Formula  Symmetry  System  Functional  Remark  Result
rhombohedral LaAlO3  R-3c, #167  La vacancy, net magnetization 1 μB (q = -2), 0 μB (q = -3)  DD-r²SCAN  such values missed their lab check  effective phonon energy (charge -2, along the -2/-3 configuration coordinate) 23 meV; relaxation energy (charge -3, from the geometry of charge -2) 1.41 eV; Huang Rhys factor (charge -3, from the geometry of charge -2) 48; effective phonon energy (charge -3, along the -2/-3 configuration coordinate) 25 meV; emission width at 0 K (electron capture at charge -2) 0.53 eV
α-Al2O3  R-3c, #167  S atom occupying an O lattice site, charge +1, spin 1/2, about C2 symmetry, nucleus: O with 4 Al at 1.84 to 2.06 Å, 2.74 Å from the atom with the most spin, mean of 2 alike  DD-PBE0 on HSE06 geometries  this charge is never the stable one  isotropic ¹⁷O hyperfine coupling a -3.43 MHz; axial ¹⁷O hyperfine coupling b (A∥ = a + 2b) -2.24 MHz; quadrupole coupling eQVzz/h of ¹⁷O 2.50 MHz; net spin on the atom (in its Voronoi cell) 0.011 electrons
Co  Fm-3m, #225  adsorbed Cl* on the (111) facet, vicinal (332) face without reconstruction, 11.3 Å terraces separated by close-packed B ledges (triangular microfacets), one Cl per 7.3 Å of ledge, occupying an fcc hollow at the centre of the terrace and bonding to 3 terrace Co  r²SCAN+rVV10 on rescaled PBEsol geometries  -  magnetic moment of Cl 0.1 μB
O-vacancy defect near the interface between SiO2 and Si(110)  -  at a depth of 4.3 Å in amorphous SiO2 from interface 1, 2-fold coordinated by Si  HSE06  one site in one model  net spin moment (charge state 0) 0.00 μB; shortest distance across the vacancy, Si-Si (charge state 0) 2.42 Å
Ni(cyclo[CCHCHCHCH])(CH2CHCH2)* dissociation on Al-terminated NiAl(100) (forming Ni(CH2CHCH2)* + cyclo[CCHCHCHCH]*)  -  -  harmonic transition-state theory on r²SCAN+rVV10//rev-vdW-DF2  the same calculation in rev-vdW-DF2 missed its lab check on barriers; the saddle has no imaginary mode on a rigid slab; close to its periodic image, so may depend on the cell's size  log10 of the backward rate constant in s⁻¹ (300 °C, per site at unit coverages) 2.2
the transition state of the gas-phase protolysis WOF4 + (CH3)3CNH2 → WO((CH3)3CNH)F3 + HF  -  singlet path  ωB97X-D3(BJ)  -  H-F distance (forming bond) 0.94 Å; H-F Mayer bond order (forming bond) 0.91
aqueous-phase scission of the Si-O linkage by H2PO4⁻ in the Si(CH3)(OH)2-OSi(OH)3 cluster representing an organosilicate low-κ dielectric  -  associative pathway, 3 additional explicit waters, etchant concentration 1 mol/L  PBE0-D3(BJ)/SMD//B3LYP-D4  this method missed its lab check; the change with temperature is unreliable  log10 of the Eyring rate per bond in s⁻¹ (80 °C, 1 mol/L of etchant) 0.0; log10 of the Eyring rate per bond in s⁻¹ (160 °C, 1 mol/L of etchant) 1.3
2H-AlN  -  complex formed by a C atom occupying a N lattice site and a Si atom occupying an Al lattice site, charge +1, Cs symmetry, atom: the defect's C, with 1 Si and 3 Al as neighbours  RPBE at r²SCAN's lattice  -  single-atom (Einstein) wavenumber (stiffest axis, with all other atoms held) 783 cm-1